In experiments on MoPbO4 (I41/a), the formation enthalpy is -1051.9 kJ/mol (wulfenite, 298.15 K). Calculations on wulfenite (MoPbO₄) (space group I4₁/a) with HSE06 hybrid DFT yield a formation enthalpy of -1.78 eV per atom. With rVV10, we obtain for tetragonal CuBiOSe (space group P4/nmm) a formation enthalpy of -0.70 eV per atom. With BLYP, we obtain for trigonal Pd₃P₂S₈ (space group P3̄m1) (remark: it relaxed far from the starting structure) a formation enthalpy of -0.35 eV per atom. When Ga2S3 (Cc) is measured, the formation enthalpy is -516.3 kJ/mol (298 K). Calculations on α′-Ga₂S₃ (space group Cc) with rVV10 yield a formation enthalpy of -0.70 eV per atom. Calculations on L21 InMnCu₂ with BLYP yield a formation enthalpy of 0.14 eV per atom. Measurements on BeH2 (phase not stated) find a formation enthalpy of -4.6 kcal/mol (298.15 K). With rev-vdW-DF2, we obtain for body-centered orthorhombic BeH₂ a formation enthalpy of -0.10 eV per atom. Calculations on A15 IrV₃ with r2SCAN+D4 yield a formation enthalpy of -0.57 eV per atom. In the lab, Fe2Nb (P63/mmc) shows a formation enthalpy of -0.16 eV/atom (298 K). With GGA-PBEsol, we obtain for hexagonal Laves phase Fe₂Nb a formation enthalpy of -0.18 eV per atom.